CoPd3S4 (space group P42/m), (111) surface by DFT (PBEsol) → surface energy σ 0.8 J/m2
Nb2VTeSe8 (space group P21/m), (001) surface by r2SCAN+D4 → surface energy σ 0.2 J/m2